Calculated properties

- MnCo2PtNi4 (P4/mmm): DFT (r2SCAN) volume per atom 11.7 A^3/atom
- lead tin sulfide (PbSn2S3) (P-3m1), at the lattice parameters of PbSn2Se3: hybrid DFT (HSE06) calculated energy band gap 0.46 eV
- RuNi3Pt2 (P3m1): BLYP calculated energy band gap 0.00 eV
- BeCd5SSe5 (P3m1): HLE17 harmonic average of the effective mass of holes over crystal directions 0.502 m_e